GGA-PBEsol predicts that monoclinic Mg3CdHg2Se6 [No. 12] (remark: doubtful) has an orientationally averaged effective hole mass (harmonic average) of 0.776 m_e.